Task: estimate the PBEsol result for a random distribution of Ru on the Ir sublattice of iridium (space group Fm-3m, No. 225) (12.0 for every 100 atomic sites of the perfect crystal).
Answer: typical Ru–Ru nearest-neighbor distance 2.68 Å, typical interatomic distance from ruthenium to the closest iridium atom 2.68 Å and typical Ir–Ir nearest-neighbor distance 2.69 Å